Calculated properties

Task: estimate the vdW-DF-cx result for a sheet of MoSSe.
Answer: conduction-band effective mass 0.55 m₀

Q: What does LAK give for Hf₂Ti₃C₂N₃ (space group I4/mmm, tetragonal) (+0.8% equibiaxial strain in (001))?
A: The density of states N(E) averaged over approximately EF ± 0.2 eV is 0.351 states/eV per atom, the strain-induced change in total energy is 2.249 meV atom⁻¹ and the average in-plane normal stress (+ tensile, − compressive) is 4.487 GPa.